compound, symmetry, functional, result
orthorhombic Ca₄MgS₅, #71, SevenNet-0 (machine-learned potential), Hill-averaged shear modulus G_H 30.63 GPa; E_VRH 78.89 GPa; Poisson's ratio (Voigt–Reuss–Hill average) 0.288; polycrystalline longitudinal elastic wave velocity v_l 6.327 km/s; transverse acoustic velocity v_T in polycrystalline form 3.453 km/s; Debye temperature from elastic constants 407.3 K
hexagonal B₄As₃P, #186, PET-MAD-S 1.6 (machine-learned potential), Hill-averaged shear modulus G_H 128.2 GPa; E_VRH 294.4 GPa; C11 326.9 GPa; C12 60.03 GPa; C13 27.85 GPa; C33 368.5 GPa
tetragonal Mg₅AgZn₂, #140, PET-OMat-S (machine-learned potential), Hill-averaged shear modulus G_H 20.71 GPa; E_VRH 53.84 GPa; C11 75.41 GPa; C12 30.94 GPa; C13 35.64 GPa; C33 52.50 GPa
monoclinic SnZrBr₆, #12, MACE-MPA-0+D3(BJ) (machine-learned potential), Hill-averaged shear modulus G_H 10.75 GPa; E_VRH 26.53 GPa; Poisson's ratio (Voigt–Reuss–Hill average) 0.234
Fe4Co3Ni9, P-4m2, EAM (force field), Hill-averaged shear modulus G_H 65.15 GPa; E_VRH 172.1 GPa; C11 197.8 GPa; C12 140.7 GPa; C13 140.7 GPa; C33 197.9 GPa
rhombohedral Hg₄ZnSe₂Te₃, #160, PET-MAD-S 1.6 (machine-learned potential), Hill-averaged shear modulus G_H 13.84 GPa; E_VRH 37.47 GPa; C11 61.97 GPa; C12 31.97 GPa; C13 30.01 GPa; C33 77.61 GPa
RbLi2AcSb2, C2/m, HSE06, Hill-averaged shear modulus G_H 19.93 GPa; E_VRH 47.36 GPa; Poisson's ratio (Voigt–Reuss–Hill average) 0.188; polycrystalline longitudinal elastic wave velocity v_l 3.247 km/s; transverse acoustic velocity v_T in polycrystalline form 2.012 km/s; Debye temperature from elastic constants 208.0 K
trigonal SrMg₂F₆, #162, PET-MAD-S 1.6+D3(BJ) (machine-learned potential), Hill-averaged shear modulus G_H 36.75 GPa; E_VRH 95.25 GPa; C11 132.1 GPa; C12 59.49 GPa; C13 56.17 GPa; C33 100.1 GPa
cubic Co₈MnAl₃Ga₄, #221, SevenNet-0 (machine-learned potential), Hill-averaged shear modulus G_H 65.89 GPa; E_VRH 176.1 GPa; highest phonon frequency at q = 0 for the cell used in the calculation 313.5 cm⁻¹; mixing energy relative to Co₂MnGa and Co₂AlGa in the Fm3̄m structure 21.66 meV/atom; Poisson's ratio (Voigt–Reuss–Hill average) 0.337; polycrystalline longitudinal elastic wave velocity v_l 5.870 km/s
Ca3Hf2TaN6, C2/m, PET-OMat-S (machine-learned potential), Hill-averaged shear modulus G_H 132.9 GPa; E_VRH 318.4 GPa; Poisson's ratio (Voigt–Reuss–Hill average) 0.198; polycrystalline longitudinal elastic wave velocity v_l 6.630 km/s; transverse acoustic velocity v_T in polycrystalline form 4.068 km/s; Debye temperature from elastic constants 571.6 K
monoclinic Ti₃SiGe₅, #5, PET-MAD-S 1.6 (machine-learned potential), Hill-averaged shear modulus G_H 76.18 GPa; E_VRH 185.5 GPa; highest phonon frequency at q = 0 for the cell used in the calculation 319.6 cm⁻¹; mixing energy relative to TiSi₂ and TiGe₂ in the P6222 structure 10.67 meV/atom; Poisson's ratio (Voigt–Reuss–Hill average) 0.217; polycrystalline longitudinal elastic wave velocity v_l 5.753 km/s
rhombohedral LaY₃Zn₃Ga, #160, PET-OMat-S (machine-learned potential), Hill-averaged shear modulus G_H 29.68 GPa; E_VRH 75.21 GPa; highest phonon frequency at q = 0 for the cell used in the calculation 145.1 cm⁻¹; mixing energy relative to La₄Zn₃Ga and Y₄Zn₃Ga in the R3̄m structure 17.12 meV/atom; Poisson's ratio (Voigt–Reuss–Hill average) 0.267; polycrystalline longitudinal elastic wave velocity v_l 4.000 km/s
monoclinic Li₄Si₂Se₅S, #8, PET-OMAD-S (machine-learned potential), Hill-averaged shear modulus G_H 12.38 GPa; E_VRH 32.91 GPa; highest phonon frequency at q = 0 for the cell used in the calculation 470.5 cm⁻¹; mixing energy relative to Li₂SiS₃ and Li₂SiSe₃ in the Cmc21 structure 4.599 meV/atom; Poisson's ratio (Voigt–Reuss–Hill average) 0.330; polycrystalline longitudinal elastic wave velocity v_l 3.892 km/s
KPtO6I, P312, MACE-MPA-0 (machine-learned potential), Hill-averaged shear modulus G_H 23.81 GPa; E_VRH 61.18 GPa; C11 131.4 GPa; C12 52.33 GPa; C13 21.25 GPa; C33 45.67 GPa
Ru12Al2Ga, I4/m, PET-OMat-S (machine-learned potential), Hill-averaged shear modulus G_H 89.44 GPa; E_VRH 239.4 GPa; C11 345.9 GPa; C12 197.5 GPa; C13 197.2 GPa; C33 349.2 GPa
monoclinic Ag₂BiO₃, #7, SevenNet-0 (machine-learned potential), Hill-averaged shear modulus G_H 18.39 GPa; E_VRH 51.73 GPa; Poisson's ratio (Voigt–Reuss–Hill average) 0.406; polycrystalline longitudinal elastic wave velocity v_l 3.773 km/s; transverse acoustic velocity v_T in polycrystalline form 1.497 km/s; Debye temperature from elastic constants 200.7 K